Simulation summary

According to PBEsol ΔSCF on r²SCAN+rVV10 geometries, a Ge atom (in GeH; bonded to H, and to 3 Co of the surface) of reacted GeH4 (split into GeH (on Co) and 3 × H (on Co)) on adsorbate-free Co(0001) (coverage = 1.19/nm2) (remark: not checked against measurements; a 3p hole stands in for the 3d one; other products may be lower) has a core-level Ge 3d5/2 binding-energy shift (relative to Ge bonded to 4 H in gaseous GeH4, after adding the adsorbate-free surface's work function) of -2.72 eV. According to RPBE ΔSCF on r²SCAN+rVV10 geometries, a Ge atom (in GeH2; bonded to 2 H, and to Co and Si of the surface) of reacted GeH4 (split into GeH2 (on Co and Si) and 2 × H (on Si)) on clean CoSi$_2$(111) surface with Si–Co–Si trilayer termination (coverage = 0.91/nm2) (remark: not checked against measurements; a 3p hole stands in for the 3d one; other products may be lower) has a core-level Ge 3d5/2 binding-energy shift (relative to Ge bonded to 4 H in gaseous GeH4, after adding the adsorbate-free surface's work function) of -2.11 eV. According to r²SCAN ΔSCF on r²SCAN+rVV10 geometries, a Ge atom (in Cl2Ge; bonded to 2 Cl, and to Ni of the surface) of reacted GeCl4 (split into Cl3Ge (on Ni and Si) and Cl (on Si)) on bare NiSi(010), in the setting Pnma, whose b is the shortest axis (coverage 0.89 per nm²) (remark: not checked against measurements; the thin slab distorts; the surface is metastable, as it has a lower form; a 3p hole stands in for the 3d one; other products may be lower) has a core-level Ge 3d5/2 binding-energy shift (relative to Ge bonded to 4 Cl in gaseous GeCl4, after adding the adsorbate-free surface's work function) of -4.27 eV, an initial-state part of the Ge 3d5/2 shift (relative to Ge bonded to 4 Cl in gaseous GeCl4, after adding the adsorbate-free surface's work function) of -1.15 eV and a final-state (screening) part of the Ge 3d5/2 shift (relative to Ge bonded to 4 Cl in gaseous GeCl4, after adding the adsorbate-free surface's work function) of -3.12 eV. According to r²SCAN ΔSCF on r²SCAN+rVV10 geometries, a Ge atom (bonded to 3 Rh of the surface) of reacted GeCl4 (split into Ge (on Rh) and 4 × Cl (on Rh)) on adsorbate-free Rh(111) (coverage = 1.01/nm2) (remark: not checked against measurements; a 3p hole stands in for the 3d one; other products may be lower) has a core-level Ge 3d5/2 binding-energy shift (relative to Ge bonded to 4 Cl in gaseous GeCl4, after adding the adsorbate-free surface's work function) of -5.83 eV, an initial-state part of the Ge 3d5/2 shift (relative to Ge bonded to 4 Cl in gaseous GeCl4, after adding the adsorbate-free surface's work function) of -2.54 eV and a final-state (screening) part of the Ge 3d5/2 shift (relative to Ge bonded to 4 Cl in gaseous GeCl4, after adding the adsorbate-free surface's work function) of -3.29 eV. At the RPBE ΔSCF on r²SCAN+rVV10 geometries level, a Ge atom (bonded to 2 H, and to 3 Cu of the surface) of intact adsorbed GeH2 on adsorbate-free Cu(111) (coverage = 1.14/nm2) (remark: not checked against measurements; a 3p hole stands in for the 3d one; at best metastable, as a reacted form is lower) shows a core-level Ge 3d5/2 binding-energy shift (relative to Ge bonded to 2 H in gaseous GeH2, after adding the adsorbate-free surface's work function) of -4.21 eV.